{"formula": "HfSiC2", "sg": "P3m1", "case": "-3% biaxial strain in the (0001) plane", "xc": "DFT-PBE", "mean in-plane stress, positive in tension [GPa]": -11.49}
{"formula": "ordered HgS0.5Se0.5", "sg": "P3m1, no. 156", "case": "-3.6% (0001) biaxial strain, out-of-plane dimension fixed", "xc": "DFT-PBEsol", "mean in-plane stress, positive in tension [GPa]": -5.080}